DFT results

Formula	Case	Theory	Remark	Adsorption energy before reaction (negative if bound) [eV]	Reaction energy (from the separated reactants to the separated products) [eV]	Reaction energy (from the separated reactants to the adsorbed products, before desorption) [eV]	Desorption energy of the gaseous product [eV]
Si(100) (2×1) surface with two H per dimer, one on each dimer atom	reaction Si-H* + Ti(NMe2)4 → Si-Ti(NMe2)3* + HNMe2 (ligand exchange on a hydrogen-ended surface), 1.18 nm² simulation cell	ωB97M-V//r2SCAN+rVV10	not checked against measurements	-0.76	-0.19	-0.45	0.25